{"formula": "Mo1 Sn1 Ti1", "sg": "I4/mmm, no. 139", "xc": "r²SCAN", "elastic anisotropy index Aᵁ": 0.04}
{"formula": "half-Heusler ScAuSn", "sg": "F4̄3m, no. 216", "case": "Au antisite on the Sc site (AuSc)", "xc": "DD-RSH-CAM", "(0/−) thermodynamic transition level above the valence band edge [eV]": 0.03, "(0/−) thermodynamic transition level below the conduction band edge [eV]": 0.09, "(−/2−) thermodynamic transition level above the valence band edge [eV]": 0.11, "(−/2−) thermodynamic transition level below the conduction band edge [eV]": 0.01}
{"formula": "zircon (ZrSiO₄)", "case": "La–La complex (LaZr–LaZr)", "xc": "HSE", "remark": "the host may rearrange around La_Zr–La_Zr(+1)", "(+/0) thermodynamic transition level above the valence band edge [eV]": 0.42, "(+/0) thermodynamic transition level below the conduction band edge [eV]": 6.05}
{"formula": "As1 P1 Si1 Zn1", "sg": "Cc, no. 9", "case": "Mn-for-Zn substitution (MnZn), in the growth that favours it most", "xc": "r2SCAN with HSE06 band edges", "remark": "further charges may be stable", "formation energy at the VBM for charge state +1 [eV]": 0.43, "formation energy at the VBM for charge state 0 [eV]": 0.26}